{"compound": "KAuC2", "space_group": "P4_2/mmc, No. 131", "method": "EV93", "average high-frequency dielectric constant": 3.845, "static refractive index n(0) averaged over directions": 1.961, "double refraction (ne − no)": -0.376}
{"compound": "Mg3ZnSn2O8", "space_group": "P-3m1, No. 164", "method": "PET-OMat-S+D3(BJ) (machine-learned potential)", "volume per atom [Å³ per atom]": 12.1}
{"compound": "Zn3BN3", "space_group": "P4/mmm, No. 123", "method": "r2SCAN", "remark": "without LO-TO splitting", "highest optical phonon frequency at Γ [cm⁻¹]": 1755}
{"compound": "IrAl2", "space_group": "Immm, No. 71", "method": "PBEsol", "electronic density of states near the Fermi level (within about 0.2 eV) [states/eV per atom]": 0.182, "Fermi-surface average of vF [10⁵ m/s]": 7.778, "shear modulus (VRH average) [GPa]": 119.7, "Young's modulus E in the Hill approximation [GPa]": 297.6, "polarization-averaged intraband plasma energy [eV]": 4.674, "orientationally averaged ρλ figure of merit [10⁻¹⁶ Ω m²]": 18.63}